formula & symmetry & case & theory & result & expt. \\
\hline
rhombohedral potassium tribromide (KBr₃) & R3̄m, No. 166 & - & HISS & calculated bandgap energy 3.8 eV & - \\
SrInN & P4/nmm & (100) surface, 7.7 Å film & r2SCAN & E_vac − E_CBM 3.1 eV & - \\
X1-lanthanum oxyorthosilicate & - & - & AM05 & calculated largest energy gap near the Fermi level 4.636 eV; calculated HOMO-LUMO gap 4.636 eV & optical gap 4.94 eV (undoped, indirect-allowed Tauc plot, diffuse reflectance) \\
monoclinic Ge₄Se₃Te & Pm, No. 6 & neutral Se antisite on the Te site, supercell size: 32 atoms & GW (G₀W₀@r2SCAN) & calculated largest energy gap near the Fermi level 1.169 eV; calculated HOMO-LUMO gap 1.169 eV & - \\